Q: What does r2SCAN meta-GGA give for Ti₃Nb₂Ga₃ (space group P6₃/mcm)?
A: The formation energy is -0.4 eV/atom.

Q: What does HSE06+D3 give for Sb₂Te₅O₁₆F₈ (space group P2₁/c)?
A: The formation energy is -1.3 eV/atom.

Q: What does r2SCAN+rVV10 give for AlHF₂ (space group C2/c)?
A: The formation energy is -2.6 eV/atom.

Task: estimate the r2SCAN meta-GGA result for Pd5PbP (space group P4/mmm).
Answer: formation energy -0.4 eV/atom

Q: What does r2SCAN+rVV10 give for MgCdSiSe₄ (space group I4̄)?
A: The formation energy is -0.8 eV/atom.

Q: What does r2SCAN+rVV10 give for BaSbSe2F (space group P-1)?
A: The formation energy is -1.9 eV/atom.

Task: estimate the r2SCAN meta-GGA result for InBS₃ (space group Cc).
Answer: formation energy -0.5 eV/atom

Task: estimate the r2SCAN meta-GGA result for VCrB₄ (space group Immm).
Answer: formation energy -0.5 eV/atom

Task: estimate the r2SCAN meta-GGA result for LuPt₂Si₂ (space group C2/m).
Answer: formation energy -1.0 eV/atom

Q: What does r2SCAN meta-GGA give for ZrRhP (space group Pnma)?
A: The formation energy is -1.4 eV/atom.

Task: estimate the r2SCAN meta-GGA result for RbTa(AsO₄)₂ (space group P3̄).
Answer: formation energy -2.0 eV/atom

Task: estimate the r2SCAN+rVV10 result for K₃AsSe₄ (space group R3c).
Answer: formation energy -1.0 eV/atom

Q: What does r2SCAN meta-GGA give for BaV₂As₂ (space group I4/mmm)?
A: The formation energy is -0.9 eV/atom.

Q: What does r2SCAN meta-GGA give for LiTm₂AsS₂ (space group P3̄m1)?
A: The formation energy is -2.0 eV/atom.

Q: What does r2SCAN meta-GGA give for Sr₃ThN₃ (space group Pm3̄m)?
A: The formation energy is -1.0 eV/atom.

Task: estimate the r2SCAN meta-GGA result for Tb₂HfN₂S₂ (space group P2₁/c).
Answer: formation energy -2.1 eV/atom

Q: What does r2SCAN+rVV10 give for Sn2P2Se6 (space group Pc)?
A: The formation energy is -0.3 eV/atom.

Task: estimate the r2SCAN meta-GGA result for Heusler Ru₂VSi.
Answer: formation energy -0.6 eV/atom

Task: estimate the r2SCAN meta-GGA result for anhydrite (anhydrous calcium sulfate).
Answer: formation energy -2.4 eV/atom
Measurements on it find a formation enthalpy of -1434.1 kJ/mol (orthorhombic, 298 K).

Q: What does r2SCAN+rVV10 give for Ga₅Ge₃Te₄ (space group Pmn2₁)?
A: The formation energy is -0.2 eV/atom.

Q: What does r2SCAN+rVV10 give for arsenic(III) selenide (space group Fd3̄m)?
A: The formation energy is 0.0 eV/atom.
In experiments on As2Se3 (phase not stated), the formation enthalpy is -24.5 kcal/mol, or -0.212 eV/atom (298 K).

Q: What does r2SCAN meta-GGA give for dipotassium cyanamide (space group C2/m)?
A: The formation energy is -0.6 eV/atom.

Q: What does r2SCAN meta-GGA give for HoTcSi (space group Pnma)?
A: The formation energy is -0.6 eV/atom.

Q: What does r2SCAN meta-GGA give for Sr7Ti6GeO21 (space group R-3)?
A: The formation energy is -3.3 eV/atom.